We ran r2SCAN on SiC₂(101̄1) (P3̄m1) (11.9 Å thick film) and found that its E_vac − E_F is 4.5 eV. When BaLa₂ZrO₆ (P2₁/c) is calculated with MACE-MPA-0 (machine-learned potential), the isotropic shear modulus μ (Hill approximation) is 39.12 GPa, the VRH-averaged elastic modulus E is 102.0 GPa, the ν_VRH is 0.304, the polycrystalline longitudinal sound velocity is 4.920 km/s, the aggregate shear-wave velocity V_S is 2.613 km/s and the Debye temperature from elastic constants is 335.1 K. We ran PBEsol on Nb₂O₅(0 1 0) (Pmmn) (6.4 Å thick film) and found that its CBM depth below vacuum is 4.0 eV. In experiments on Nb2O5 (phase not stated), the electron affinity is 4.25 eV (from conduction band minimum versus vacuum). We ran HSE06 on the (100) surface of Rb2CdCl4 (I4/mmm) (13.0 Å film) and found that its CBM depth below vacuum is 2.5 eV.